Simulation summary

the aqueous cleavage of the Si-O bond of Si(OH)F2-OSiH3 (a cluster model of SiO2) by HF with acetic acid, 3 further explicit waters, etchant at 1 mol/L, its parts already together, associative path / ωB97M-V/SMD//B3LYP-D4 (remark: this method missed its lab check; the change with temperature is unreliable) / maximum Gibbs energy rise from the reactants or any minimum to a later transition state at 80 °C: 48.8 kJ mol⁻¹ / per-bond log10 TST rate (rate in s⁻¹) for 1 M preassociated etchant at T = 80 °C: 5.6
the reaction WCl5(g) → W(s) + 5/2 Cl2(g) / ωB97M-V with measured sublimation enthalpies (remark: this method missed its lab check) / heat of reaction at 298 K (ΔH): 4.57 eV
gaseous IrH(CH2CHCH2)Cl(CO)3 / ωB97X-D3(BJ) / dipole moment: 4.01 D
cristobalite-like GeSe2 (I-42d), Sb on Ge's site / DD-RSH-CAM (remark: this method missed its lab check) / maximum stable charge state, q_max: 1 e / lowest stable charge state q: -1 e
gas-phase dissociative electron attachment e⁻ + C6H5Br → Ph + Br⁻, parent molecule: bromobenzene / CCSD(T)//ωB97X-D3(BJ) (remark: not checked against measurements) / reaction threshold energy from thermochemistry at 0 K: 0.21 eV
dimerized Si0.5Ge0.5(100)-(2×1) with all dimer atoms singly capped by hydrogen, etch step (*Ge)(*GeH)(*Si)Si(OH) + H2O(g) → (*Ge)(*GeH)Si(OH)2 + *SiH (H2O breaking the Si-Si back bond), initial coordination shell of Si: O at 1.66 Å, Si at 2.36 Å, two Ge at 2.40 and 2.47 Å, rupture of the 2.36 Å bond, supercell area 1.22 nm² / r2SCAN+rVV10 (remark: one random arrangement of the alloy) / ZPE(TS) − ZPE(adsorbed reactant): -0.05 eV / zero-point vibrational energy (ZPVE) contribution to the transition state energy relative to isolated reactants: 0.03 eV / zero-point energy correction to the adsorption energy prior to reaction: 0.08 eV / ZPE correction to ΔE_rxn (product relative to separated reactants): 0.02 eV
the gas-phase dissociative ionization e⁻ + WF5(NH2) → WF5⁺ + NH2 + 2 e⁻ / r2SCAN-D4//ωB97X-D3(BJ) (remark: not checked against measurements) / reaction threshold energy from thermochemistry at 0 K: 12.24 eV
a free-standing (110) film of 8 cation layers cut from polar orthorhombic (Pca21) ZrO2, polar axis c, with 1 NH3 taken up on each face per 37 Å² cell / r2SCAN on r2SCAN+rVV10 geometries (remark: not checked against measurements; sensitive to the arrangement of H) / magnitude of the vacuum-level step across the film: 0.00 eV